DFT results

* ordered Mg0.25Cd0.25Zn0.5Se (010) in No. 8, thickness t = 8.2 Å: DFT (r2SCAN) surface energy σ 0.4 J/m2
* Ta2W4Mo (010) in No. 8, thickness t = 6.7 Å: hybrid DFT (HSE06) (remark: doubtful: it includes the strain energy of another functional's geometry) surface energy σ 3.6 J/m2